Crystal  Symmetry  Functional  Mass per unit volume [g/cm3]  Nearest-neighbor distance averaged over all atoms [Å]  Unit-cell edge length a [Å]  c [Å]  avg. NN distance at the Ta site (12 neighbors) [Å]
Hf2TaAl  P4/mmm  r2SCAN  12.18  2.980  4.343  4.082  3.011